Simulation summary

Q: What does DFT (LDA) give for ordered W<sub>0.5</sub>Mo<sub>0.5</sub>Si<sub>2</sub> (010) (Pmmn) (t<sub>film</sub> = 15.7 Å) (remark: doubtful: it includes the strain energy of another functional's geometry)?
A: The specific surface energy is 2.73 J/m^2.

Q: What does PET-OMAD-S (machine-learned potential) give for PtCoOSe (11-20) (R3m) (t<sub>film</sub> = 7.9 Å)?
A: The specific surface energy is 0.71 J/m^2.

Task: estimate the DFT-PBE result for the (10-10) surface of Mg5Au (R32) (7.7 Å film).
Answer: specific surface energy 0.64 J/m^2

Task: estimate the DFT-PBEsol result for ordered Mg<sub>0.5</sub>Cd<sub>0.5</sub>S<sub>0.5</sub>Te<sub>0.5</sub> (11-20) (R3m) (t<sub>film</sub> = 4.3 Å).
Answer: specific surface energy 0.29 J/m^2